DFT results

ZnTe (zinc telluride) (F-43m, cubic), Cl_Te at the Te core of the 30° Shockley partial dislocation, Burgers vector 1/6⟨112⟩, line direction ⟨110⟩, glide plane (111), lowest-energy core found, one defect per 17.3 Å of line / HSE06 on r2SCAN geometries (remark: the same calculation in r2SCAN missed its lab check in Si; includes the potential of a charged line, which depends on the cell) / dislocation binding energy of the defect with charge +1, positive if attractive 1.35 eV
a-InGaZnO (In:Ga:Zn = 2:1:3), O atom (bonded to 3 In and 1 Zn; 2.72 Å from the defect) at an O vacancy (charge 0; the missing O was bonded to 3 In and 1 Zn; nearest metals In at 2.2 Å, In at 2.3 Å, Zn at 2.4 Å, Zn at 3.2 Å and Zn at 3.2 Å) / HSE06 on r2SCAN geometries (remark: such values missed their lab check; a learned potential made the glass; it may ionize in a larger cell; includes a lasting rearrangement of the glass) / oxygen-17 quadrupolar coupling C_Q 3.28 MHz